GdScO3 with the perovskite structure, (001) layer biaxially strained by +1%, P21/m space group, pseudocubic a axis no longer than b / LDA (remark: the same calculation in r2SCAN+rVV10 missed its lab check; r2SCAN+rVV10 missed a lab check of how strain shifts anatase's soft mode) / frequency of the soft mode polarized along a: 172 cm-1 / b-axis soft-mode frequency: 134 cm-1 / frequency of the c-polarised soft phonon: 172 cm-1 / proportion of the ionic dielectric response along a arising from the soft phonon: 0.30 / soft-mode fraction of the ionic dielectric tensor component ε_ion,bb: 0.55 / Δε_soft/ε_ion along c: 0.25
rutile TiO2 with 1 Zr for Ti in 8 formula units, (001) film at 0% biaxial strain, space group C2/m, the ideal rutile cell's axes a ≤ b / PBEsol (remark: the same calculation in r2SCAN+rVV10 missed its lab check; r2SCAN+rVV10 missed a lab check of how strain shifts anatase's soft mode; undoped rutile TiO2 comes out much too soft) / frequency of the soft mode polarized along a: 31 cm-1 / b-axis soft-mode frequency: 31 cm-1 / frequency of the c-polarised soft phonon: 71 cm-1 / proportion of the ionic dielectric response along a arising from the soft phonon: 0.11 / soft-mode fraction of the ionic dielectric tensor component ε_ion,bb: 0.11 / Δε_soft/ε_ion along c: 0.64